DFT results

1. RaPtBr3Cl3 [Cm]: mBEEF formation energy -1.32 eV per atom
2. thallium monochloride(0 0 1) surface [Fm-3m], t_film = 15.8 Å: DFT-HSE06 ionization potential 5.94 eV